Cd2SeTe [R3m, No. 160]
functional: HSE06
calculated E_g: 1.0 eV

ScAlN2 (scandium aluminum nitride) [I4_1/amd, No. 141], +1.5% biaxial strain in the (001) plane
functional: r2SCAN
E(ε) − E(0): 5.096 meV atom⁻¹
avg. in-plane stress (+ = tension): 5.551 GPa